Calculated properties

formula  case  functional  remark  reverse activation barrier, largest minimum-to-saddle rise [eV]
α-cristobalite SiO2(101) with 4.9 single silanols per nm²  reaction O-SiH(NMe2)2* + NH3 → O-SiH(NH2)(NMe2)* + HNMe2 (co-reactant's ligand exchange; following O-H* + SiH(NMe2)3 → O-SiH(NMe2)2* + HNMe2; the grafted Si is bonded to one O of the surface), 1.63 nm² cell  ωB97M-V//r2SCAN+rVV10  r2SCAN+rVV10 missed its lab check on barriers; a higher saddle may lie on the way; the saddle covers only a later part of the step; the saddle covers only part of the step; the saddle may be that of another motion  0.56